Calculated properties

r2SCAN+rVV10 gives an isolated slab with 6 metal-atom layers built from bulk ferroelectric Pca21 Hf0.5Zr0.5O2 in the (111) orientation ([001] polar axis, alternating Hf/Zr cation planes, OH⁻ adsorption on the positive face and H⁺ adsorption on the negative face, 2 of each per 91 Å² (1×2) cell) (remark: not checked against measurements) a mean bond length in cation layer 1 (counted from the polarization's positive face) of 2.141 Å, a mean bond length in cation layer 2 (counted from the polarization's positive face) of 2.139 Å, a mean bond length in cation layer 3 (counted from the polarization's positive face) of 2.140 Å, a mean bond length in cation layer 4 (counted from the polarization's positive face) of 2.139 Å, a mean bond length in cation layer 5 (counted from the polarization's positive face) of 2.139 Å and a mean bond length in cation layer 6 (counted from the polarization's positive face) of 2.119 Å. r2SCAN+rVV10 predicts that a vacuum-separated ZrO2 (110) slab containing 4 cation planes and constructed from the tetragonal structure (space group P42/nmc) (indexed with a = 3.6 Å, b = 3.6 Å, c = 5.2 Å, no adsorbates, symmetry imposed) (remark: not checked against measurements; keeps its phase only while its symmetry is held) has a mean bond length in cation layer 1 (counted from the surface, mean of both faces) of 2.090 Å and a mean bond length in cation layer 2 (counted from the surface, mean of both faces) of 2.148 Å.